With harmonic transition-state theory on r2SCAN+rVV10//rev-vdW-DF2, we obtain for the reaction Ru(CH2CHCHCH2)(PhEt)* → Ru(PhEt)* + CH2CHCHCH2* on Ru(0001) (PhEt: ethylbenzene) (remark: the same calculation in rev-vdW-DF2 missed its lab check on barriers; a bond is so stretched that an adsorbate may be little more than its pieces; DFT didn't follow the whole path) a log10(kf/s⁻¹) at 200 °C of 6.7, a log10(kf/s⁻¹) at 300 °C of 7.6 and a log10(kf/s⁻¹) at 400 °C of 8.2.

Calculations on a defect pair of a gallium-on-aluminum substitution and a lanthanum-on-aluminum substitution in sapphire (Al2O3) (charge +1, spin 1/2, about C1 symmetry, nucleus: Ga with 5 O at 1.82 to 2.12 Å, part of the defect, 2.36 Å from the atom with the most spin) with r2SCAN on HSE06 geometries yield a nuclear quadrupole coupling constant (NQCC) of gallium-69 of 27.0 MHz and a ∫(ρ↑ − ρ↓) dV over the atom's Voronoi cell of -0.005 electrons.